Computed values

With HSE, we obtain for the Cd2Mg2S3Te(11-20) surface in P3m1, trigonal (6.3 Å film) an electron affinity of 3.22 eV.
Calculations on the (100) surface of BaHfWN4 in P21/m (10.8 Å film) with HSE12 yield an electron affinity of 2.88 eV.
Calculations on the AlSb(100) surface in P42/mnm, tetragonal (11.2 Å film) with GGA-PBEsol yield an electron affinity of 4.68 eV. Experimentally, AlSb (zincblende, F-43m) has an electron affinity of 3.65 eV.
Calculations on the CaO3Sr2(10-10) surface in P-3m1, trigonal (9.2 Å film) with HSE yield an electron affinity of 1.82 eV.
Calculations on a sheet of HfSn2Se6 in P-31m (3 layers) with HSE12s yield an electron affinity of 5.67 eV.
With LDA, we obtain for the AcHO2(100) surface in P21/m, monoclinic (13.0 Å film) an electron affinity of 1.88 eV.
With GGA-PBEsol, we obtain for the F6PbPd(11-20) surface in R-3m, rhombohedral (11.0 Å film) an electron affinity of 7.18 eV.
With r²SCAN, we obtain for the AsSeY(010) surface in Pnma, orthorhombic (7.7 Å film) an electron affinity of 4.80 eV.
Calculations on the (100) surface of CsCNSe in Pnma (12.1 Å film) with HSEsol yield an electron affinity of 1.36 eV.
With HSE, we obtain for the RbSTl(11-20) surface in P3m1, trigonal (6.4 Å film) an electron affinity of 2.05 eV.
Calculations on the Al3AsGaN3(11-20) surface in P3m1, trigonal (8.2 Å film) with v2-sregTM yield an electron affinity of 3.88 eV.
Calculations on the (11-20) surface of RbBrF6 in R-3m (11.7 Å film) with LDA yield an electron affinity of 4.48 eV.
With r²SCAN, we obtain for the CdS2Zn(110) surface in Pmn21, orthorhombic (3.4 Å film) an electron affinity of 3.32 eV.
Calculations on the IrLaO4(001) surface in P21/c, monoclinic (3.7 Å film) with BEEF-vdW yield an electron affinity of 4.23 eV.
With optB88-vdW, we obtain for the AuI6Tl(010) surface in C2/m, monoclinic (11.2 Å film) an electron affinity of 5.12 eV.
Calculations on the Ba2SeTe(110) surface in P4/mmm, tetragonal (16.9 Å film) with r²SCAN yield an electron affinity of 2.41 eV.